Calculated properties

- (100) La₂SiC surface in P2₁/m, No. 11: r2SCAN surface energy 0.5 J/m2
- (011̄5) InSnO₂ surface in R3̄m, No. 166: RPBE surface energy 0.1 J/m2
- (101̄4) Mg₂Cu₃Ga surface in R3̄m, No. 166: r2SCAN surface energy 1.5 J/m2
- (102) Sr₂CaF₆ surface in I4/mmm, No. 139: r²SCAN+rVV10 surface energy 0.6 J/m2
- CaY4Cu4Zn in P4/m, (130) surface: r2SCAN surface energy 1.1 J/m2
- (101) Li₂PrAlO₄ surface in I4̄2m, No. 121: LDA surface energy 1.6 J/m2
- (101̄1) Ta₄N₃ surface in R3̄m, No. 166: r2SCAN surface energy 2.7 J/m2
- BeIn2S4 in I-4, (100) surface: r2SCAN surface energy 0.5 J/m2
- (001) Cu₃VSe₄ surface in Fmm2, No. 42: r2SCAN (remark: may be polar) surface energy 0.3 J/m2
- (001) In₁₄N₉ surface in I4̄m2, No. 119: r²SCAN+rVV10 surface energy 0.6 J/m2
- Ho3Ga5 in Cmcm, (310) surface: r2SCAN surface energy 1.3 J/m2
- (201) Li₃B₁₃N₁₃ surface in Pm, No. 6: r²SCAN+rVV10 surface energy 0.3 J/m2
- (001) Ni₄Al₅O surface in P4̄m2, No. 115: r2SCAN surface energy 0.1 J/m2
- Zr3As in Cmcm, (131) surface: r2SCAN surface energy 1.8 J/m2
- (111̄) MgZn₃O₄ surface in Cm, No. 8: r2SCAN surface energy 1.2 J/m2
- TlDy₁₅O₂₃(O₂) in P1, No. 1, (31̄1) surface: r2SCAN surface energy 1.1 J/m2
- (011̄1) NiAlSi surface in P3m1, No. 156, spin polarization neglected: r2SCAN surface energy 1.7 J/m2
- (101̄) Ca₇Ta₁₆TeO₄₈ surface in Cm, No. 8: r2SCAN surface energy 1.2 J/m2
- (010) YB₃O₆ surface in C2/c, No. 15: r²SCAN+rVV10 (remark: perhaps lowered by a distortion) surface energy 0.6 J/m2
- (100) SrLaAlTaO₅N surface in Imm2, No. 44: r2SCAN (remark: may be polar) surface energy 3.8 J/m2
- Tl4AlBr3Cl4 in P63, (31-40) surface: r²SCAN+rVV10 surface energy 0.2 J/m2
- Ba8Pt3Bi3 in R3, (3-1-21) surface: r²SCAN+rVV10 surface energy 0.6 J/m2
- Mg2ZnO3 in P-3m1, (10-12) surface: r2SCAN surface energy 1.0 J/m2
- (025) YSc₄O₆ surface in Cmcm, No. 63: r2SCAN surface energy 1.1 J/m2
- (001) Ba₃Ir₂O₇ surface in I4/mmm, No. 139: r2SCAN surface energy 0.5 J/m2
- (001) (NH₄)₆Tl₃Mg₈RuF₂₇ surface in P1, No. 1: r2SCAN (remark: perhaps lowered by a distortion) surface energy 0.7 J/m2
- Cs2RbYH5F in I4mm, (101) surface: r2SCAN (remark: perhaps lowered by a distortion) surface energy 0.2 J/m2
- (201̄) Cu₂Nb₇TcO₂₀F surface in Cm, No. 8: r2SCAN (remark: perhaps lowered by a distortion) surface energy 0.9 J/m2
- (104) MgPdSe₂ surface in P4₂/mmc, No. 131: r2SCAN (remark: perhaps lowered by a distortion) surface energy 0.6 J/m2
- (101̄) Be₂GaSi₂N₅ surface in P2₁, No. 4: r2SCAN surface energy 2.1 J/m2
- Pt4ZnGa4Si3 in P-43m, (111) surface: r2SCAN surface energy 1.0 J/m2
- (0001) BHS surface in R3m, No. 160: r²SCAN+rVV10 surface energy 0.1 J/m2